Calculated properties

| Crystal | Space group | Functional | Result |
|---|---|---|---|
| PbZrS2 | P6_3/mmc | PBEsol | volumetric mass density 6.30 g/cm³; density of states at the Fermi energy 0.47 per eV per atom |
| lead chloride iodide | Pnma | r²SCAN with spin-orbit coupling | valence-band-edge spin splitting calculated with r²SCAN 0.000 meV; Rashba parameter at the VBM (r2SCAN) 0.00 eV Å; r²SCAN spin-splitting energy ΔE at the CBM 0.000 meV; r2SCAN Rashba coefficient αR at the CBM 0.00 eV Å; valley splitting at the valence band maximum (r2SCAN) 0.000 meV |
| Sc2TaMoC4 | Imma | r2SCAN | E_form -0.63 eV per atom |
| LiSbS2 | Fdd2 | r²SCAN+rVV10 | electron DOS mass 1.12 m0; minimum directional electron effective mass 0.19 m0; m*e along the heaviest axis 1.99 m0; energy separation to the next conduction band at the CBM 0.01 eV; density of states effective mass of holes mdh 0.26 m0; lowest hole effective mass in any crystal direction 0.11 m0 |